Compound; Space group; Case; Method; Volume per atom [Å^3/atom]
Mg3CdF8; Cmmm; +3% equibiaxial strain in (100); DFT-LDA; 12